Simulation summary

Compound	System	Method	Density of states within about 0.4 eV of the Fermi level [states/eV per atom]
hexagonal ScRuSi	Si-site Bi (9-fold site), 1 in every 9 substituted	r²SCAN	0.315